| Compound | Space group | Functional | Remark | ΔE$_f$ [eV per atom] | experiment |
|---|---|---|---|---|---|
| Ba2CaTaSe6 | C2/m | MACE-MPA-0 (machine-learned potential) | doubtful: it relaxed to a cell whose proportions differ from the given one's by over 8% | -1.4 | - |
| Li$_2$TlPBr$_6$ | R$\bar{3}$, rhombohedral | optPBE-vdW | - | -1.1 | - |
| thallium niobate | P4mm, tetragonal | r2SCAN | - | -2.3 | - |
| SrIrGe$_3$ | I4mm, tetragonal | HSE06 | - | -0.6 | - |
| ordered Sn$_{0.125}$Ge$_{0.75}$Si$_{0.125}$ | P3m1, trigonal | HSE06 | doubtful: it includes the strain energy of another functional's geometry | 0.1 | - |
| Na$_2$TlNbO$_4$ | I$\bar{4}$2m, tetragonal | LDA | doubtful: it includes the strain energy of another functional's geometry | -2.1 | - |
| SnZnO$_2$ | P6$_3$mc, hexagonal | r2SCAN | doubtful: it includes the strain energy of another functional's geometry | -1.2 | - |
| Y$_2$AuZn | Pm, monoclinic | vdW-DF-cx | doubtful: it includes the strain energy of another functional's geometry | -0.6 | - |
| CuBiS$_2$ | R$\bar{3}$m, rhombohedral | PBEsol | - | -0.2 | CuBiS2 (Pnma): formation enthalpy -138.2 kJ/mol, or -0.3581 eV/atom (298 K, EMF) |
| Rb$_2$NaRhI$_2$Br$_4$ | C2/m, monoclinic | PBEsol | - | -1.3 | - |
| Pt$_2$AgGa | I4/mmm, tetragonal | PET-OMat-S (machine-learned potential) | - | -0.3 | - |
| La2YHf | Pmmm | HSE06 | doubtful: it includes the strain energy of another functional's geometry | 0.2 | - |
| SrPdRhGe$_2$ | I$\bar{4}$m2, tetragonal | HSE06 | - | -0.8 | - |
| Cu$_4$Sb | I4/m, tetragonal | MACE-MPA-0 (machine-learned potential) | - | 0.1 | - |
| TlCu$_3$SeS | C2/m, monoclinic | LDA | - | -0.2 | - |
| BaMg$_2$AsBi | P3m1, trigonal | PET-MAD-S 1.6 (machine-learned potential) | - | -1.0 | - |